crystal; space group; system; functional; remark; substitution energy [eV]
Mg2RuIn; P63/mmc; Cd-on-In substitution (CdIn), 1 out of 8; PET-MAD-S 1.6 (machine-learned potential); -; 0.71
TbRuGa3; Pm-3m; Ag-on-Ru substitution (AgRu), 1 out of 6; r²SCAN; doubtful: the cells may be in different spin or electronic states, so their differences needn't come from the stated change; -0.08
Pd2B; Pnnm; Ge substituting for Pd, 1 in 16; PET-MAD-S 1.6 (machine-learned potential); -; 2.38
Ni6SiSb; P4/mmm; Cu-on-Si substitution (CuSi), 1 out of 4; HSE06; -; 2.02
wurtzite-stannite Cu2ZnGeS4; -; Pb-on-Cu substitution (PbCu), 1 out of 8; MACE-MPA-0 (machine-learned potential); -; 1.06
BaTaRuAs2; I-4m2; Ga-on-As substitution (GaAs), 1 out of 10; r2SCAN+SOC; doubtful: it includes the strain energy of another functional's geometry; 1.40
MAX-phase Mo2GaC; -; Zn-on-Ga substitution (ZnGa), 1 out of 8; LDA; doubtful: it includes the strain energy of another functional's geometry; 0.38
CdHgS2; P3m1; Bi substituting for S (next to 4 Cd), 1 in 16; PBEsol; -; 2.81
LiC2O2; C2/m; P substituting for C (site 2 of 2), 1 in 20; r²SCAN; -; 0.82
Co2AuSi4; R-3m; Ag substituting for Au, 1 in 4; PBEsol; -; 0.58
Ge5Si7; Pm; Sb-on-Ge substitution (SbGe) (site 1 of 5), 1 out of 10; LDA; -; 1.00
ZrTiFe2; P4/mmm; Mg substituting for Ti, 1 in 8; PBEsol; doubtful; 1.46
InGa6P2As5; Imm2; Al-on-Ga substitution (AlGa) (site 5 of 6), 1 out of 12; r2SCAN+D3(BJ); -; -0.35
Y4Zn3Al; Pmmm; Zr-on-Y substitution (ZrY) (next to 2 Al and 6 Zn), 1 out of 16; optB88-vdW; doubtful: it includes the strain energy of another functional's geometry; 0.52
TaNi6Zn; P4/mmm; W-on-Ta substitution (WTa), 1 out of 4; PBEsol; -; 0.90
V3Cr3Mn2; Pmmm; Sn-on-Cr substitution (Sn(Cr)) (next to 2 Cr and 6 V), 1 out of 12; BLYP; doubtful: it includes the strain energy of another functional's geometry; 2.07
YZrN2; R-3m; Nb-on-Zr substitution (NbZr), 1 out of 7; WC; doubtful: it includes the strain energy of another functional's geometry; 1.62
In4NPAs2; Pmm2; Ge substituting for P, 1 in 4; PET-OMat-S (machine-learned potential); -; 1.22
MgNi4Zn; F-43m; Ag-on-Zn substitution (AgZn), 1 out of 4; HSE06; -; 0.49
Rb2Co2NiS4; Fmmm; Pd-on-Ni substitution (PdNi), 1 out of 4; HSE06; -; 0.22
cubic K2LiAlH6; -; Ba-on-K substitution (BaK), 1 out of 8; LAK; doubtful; 0.46
Rh2Al5; P63/mmc; Mg-on-Rh substitution (MgRh) (12-fold site), 1 out of 8; PBEsol; -; 3.87
NbPd2; Immm; Bi substituting for Nb, 1 in 9; optB88-vdW; doubtful: it includes the strain energy of another functional's geometry; 2.10
Fe6Co5Pd; P-3m1; Au-on-Co substitution (AuCo) (site 3 of 3), 1 out of 15; PBEsol; -; 1.17
LiPd2; Fd-3m; Ag-on-Li substitution (AgLi), 1 out of 8; MS-PBEl; doubtful: it includes the strain energy of another functional's geometry; 0.94
Zr3Ag; Pm-3n; Cd substituting for Ag, 1 in 8; LDA; doubtful: it includes the strain energy of another functional's geometry; -0.22
sudovikovite (PtSe2); -; Sb-on-Pt substitution (SbPt), 1 out of 9; HSE06+D3(BJ); doubtful: it includes the strain energy of another functional's geometry; 1.28
Ti6Ga2C; P-62m; Zr substituting for Ti (14-fold site), 1 in 18; PET-OMAD-S (machine-learned potential); -; 0.46
MoNiAl10; R-3; Rh substituting for Ni, 1 in 4; HSE06; -; -1.90
RhNi2Zn3; P4/mmm; Co substituting for Ni, 1 in 8; PET-OMat-S (machine-learned potential); -; 0.57
Zr2InN; P63/mmc; C substituting for N, 1 in 8; SCAN+rVV10; doubtful: it includes the strain energy of another functional's geometry; 1.50
Co3ZnC; R-3m; In substituting for Zn, 1 in 7; r2SCAN+rVV10; doubtful: the cells may be in different spin or electronic states, so their differences needn't come from the stated change; -0.17